Simulation summary

gaseous Ru(EtCp)Et(CO), name: carbonyl(ethyl)(ethylcyclopentadienyl)ruthenium | binary-encounter-Bethe (BEB) theory on Hartree-Fock orbitals with an ωB97M-V threshold (remark: not checked against measurements) | 8 eV total electron ionisation (EI) cross-section: 0.106 Å² | 10 eV total electron ionisation (EI) cross-section: 0.987 Å² | 12 eV total electron ionisation (EI) cross-section: 2.39 Å²